Computed values

Nb4C2SiGe (space group P-6m2, #187), (11-20) facet, d_slab = 4.8 Å | DFT (r2SCAN) | ⟨dNN⟩: 2.232 Å | film thickness measured between the outermost atomic centers: 3.573 Å | minimum interatomic distance: 2.062 Å
Sb4As2Te3Se (space group Cm, #8) | vdW-DF2 | density of states within about 0.4 eV of the Fermi energy: 0.209 states/eV per atom
SnNi2Se2S (space group C2/m, #12) | DFT (PBEsol) | longitudinal wave velocity of the polycrystalline aggregate: 4.054 km/s | aggregate shear-wave velocity VS: 2.120 km/s | Debye temperature from elastic wave velocities: 271.0 K
Zr2Nb2CN (space group P4mm, #99), neutral antisite carbon on the nitrogen sublattice, 24-site supercell, all Δμ = 0 relative to the elemental phases | PET-MAD-S 1.6 (machine-learned potential) | formation energy E_f: 0.93 eV